Compound	System	Method	Remark	O 1s binding energy shift without final-state effects, relative to the O average in the defect-free film [eV]	Initial-state chemical shift of the O 1s XPS binding energy from the same atom's defect-free value [eV]
amorphous Ga-Zn oxide (Ga:Zn = 1:5)	O atom (bonded to 1 Ga and 2 Zn; 3.54 Å from the defect) at an O vacancy (charge 0; the missing O was bonded to 1 Ga and 2 Zn; nearest metals Zn at 1.6 Å, Zn at 1.6 Å, Ga at 1.6 Å, Zn at 3.2 Å and Zn at 3.4 Å)	r²SCAN	not checked against measurements; a learned potential made the glass; with the core hole its sign may differ	-0.32	-0.10